{"compound": "Re(0001) on C-ended ζ-Fe2N-structured W2C(110)", "method": "r2SCAN+rVV10", "work of separation [J/m2]": 4.24, "work of adhesion (capped at twice the metal surface energy) [J/m2]": 4.24, "contact angle [degrees]": 71, "interface distance d_int [Å]": 1.60}
{"compound": "tetragonal NbRu(101) grown on cubic BaMoO3(100)", "method": "r2SCAN+rVV10", "work of separation [J/m2]": 3.06, "shortest nearest-neighbour distance across the interface [Å]": 2.09, "CPD [eV]": 1.26}
{"compound": "orthorhombic HfTe5(010) grown on cubic NiMnSb(111)", "method": "r2SCAN+rVV10", "work of separation [J/m2]": 1.54, "shortest nearest-neighbour distance across the interface [Å]": 2.48, "CPD [eV]": 0.99}
{"compound": "α-Co2Si(101) grown on tetragonal AlInAs2(100) [zincblende (110)]", "method": "r2SCAN+rVV10", "remark": "this method failed a lab check: work of separation", "work of separation [J/m2]": 2.53}
{"compound": "half-Heusler ThNiSn(110) grown on cubic ScAuSn(110)", "method": "r2SCAN+rVV10", "work of separation [J/m2]": 3.26, "shortest nearest-neighbour distance across the interface [Å]": 2.66, "interface dipole Δ [eV]": -1.06}
{"compound": "FeSi-type PdGa(100) grown on tetragonal TaO2(100)", "method": "r2SCAN+rVV10", "work of separation [J/m2]": 0.85, "shortest nearest-neighbour distance across the interface [Å]": 1.96, "CPD [eV]": 0.12}
{"compound": "tetragonal YB4(100) grown on hexagonal YGa2(11-20)", "method": "r2SCAN+rVV10", "work of separation [J/m2]": 3.78, "shortest nearest-neighbour distance across the interface [Å]": 2.05, "CPD [eV]": -0.70}
{"compound": "Zn(0001) on fluorite-structured NiSi2(111)", "method": "r2SCAN+rVV10", "work of separation [J/m2]": 1.41, "work of adhesion (capped at twice the metal surface energy) [J/m2]": 1.15, "contact angle [degrees]": 0, "interface distance d_int [Å]": 2.29}
{"compound": "α-CaF2(111) grown on tetragonal YPO4(100)", "method": "r2SCAN+rVV10", "work of separation [J/m2]": 1.09, "shortest nearest-neighbour distance across the interface [Å]": 2.14, "interface dipole Δ [eV]": -0.59}
{"compound": "orthorhombic ZnCl2(010) grown on cubic PbS(110)", "method": "r2SCAN+rVV10", "work of separation [J/m2]": 0.64, "shortest nearest-neighbour distance across the interface [Å]": 2.27, "interface dipole Δ [eV]": 1.96}
{"compound": "cubic ZnAl2O4(110) grown on Nowotny–Juza LiZnN(110)", "method": "r2SCAN+rVV10", "work of separation [J/m2]": 1.74, "shortest nearest-neighbour distance across the interface [Å]": 1.80, "interface dipole Δ [eV]": 0.64}
{"compound": "orthorhombic SrV2O6(001) grown on orthorhombic perovskite BaTiO3(010)", "method": "r2SCAN+rVV10", "work of separation [J/m2]": 0.76, "shortest nearest-neighbour distance across the interface [Å]": 2.02, "interface dipole Δ [eV]": 0.41}
{"compound": "2L-MoSe2", "method": "r2SCAN+rVV10", "remark": "this method failed a lab check: work of separation", "work of separation [J/m2]": 0.353}
{"compound": "P21/m MoTe2(001) on I41/amd HfSiO4(100)", "method": "r2SCAN+rVV10", "remark": "this method failed a lab check: work of separation", "work of separation [J/m2]": 0.32}
{"compound": "chalcopyrite MgGeAs2(110) grown on tetragonal CdSiAs2(110)", "method": "r2SCAN+rVV10", "work of separation [J/m2]": 1.58, "smallest atom-to-atom distance between the two slabs [Å]": 2.35, "interface dipole Δ [eV]": -0.12}
{"compound": "1T-PtTe2(0001) grown on cubic FeNi3(110)", "method": "r2SCAN+rVV10", "work of separation [J/m2]": 2.11, "shortest nearest-neighbour distance across the interface [Å]": 2.48, "CPD [eV]": 0.04}
{"compound": "cubic ErSb(100) grown on NaCl-type LiI(100)", "method": "r2SCAN+rVV10", "remark": "this method failed a lab check: work of separation", "work of separation [J/m2]": 0.72}
{"compound": "tetragonal CdSnP2(110) grown on tetragonal ZnGeAs2(110)", "method": "r2SCAN+rVV10", "work of separation [J/m2]": 1.71, "smallest atom-to-atom distance between the two slabs [Å]": 2.32, "interface dipole Δ [eV]": -0.06}
{"compound": "Ta(110) on FeB-structured TiSi(210)", "method": "r2SCAN+rVV10", "remark": "this method failed its lab check", "work of separation [J/m2]": 3.99, "work of adhesion (capped at twice the metal surface energy) [J/m2]": 3.99, "contact angle [degrees]": 67}
{"compound": "tetragonal Ba2HfS4(001) grown on anti-Ruddlesden-Popper Na4OI2(001)", "method": "r2SCAN+rVV10", "work of separation [J/m2]": 0.25, "shortest nearest-neighbour distance across the interface [Å]": 3.09, "interface dipole Δ [eV]": -0.12}
{"compound": "cubic HfN(100) grown on hexagonal MoTe2(0001)", "method": "r2SCAN+rVV10", "remark": "this method failed a lab check: work of separation", "work of separation [J/m2]": 1.26}
{"compound": "delafossite PtCoO2(01-12) grown on tetragonal TiAlN2(110) [rock salt (100)]", "method": "r2SCAN+rVV10", "work of separation [J/m2]": 2.87, "shortest nearest-neighbour distance across the interface [Å]": 1.83, "CPD [eV]": 2.62}
{"compound": "Im-3m W(110) on Cmcm ZrSi2(010)", "method": "r2SCAN+rVV10", "work of separation [J/m2]": 5.00, "shortest nearest-neighbour distance across the interface [Å]": 2.49, "CPD [eV]": -0.36}
{"compound": "tetragonal CuGaTe2(110) grown on tetragonal CuInSe2(110)", "method": "r2SCAN+rVV10", "work of separation [J/m2]": 1.04, "smallest atom-to-atom distance between the two slabs [Å]": 2.37, "interface dipole Δ [eV]": -0.11}